Calculated properties

We ran TPSS on a substitutional Sb impurity at the Sn site in ordered Sn0.5Ge0.5O2 (space group No. 31) (substituted fraction x = 1/4) (remark: doubtful: it includes the strain energy of another functional's geometry) and found that its substitution energy is 1.36 eV. When the (010) ordered Cd0.75Zn0.25Te surface (space group No. 8) (t_film = 6.8 Å) is calculated with SevenNet-l3i5+D3(BJ) (machine-learned potential), the surface energy is 0.34 J/m².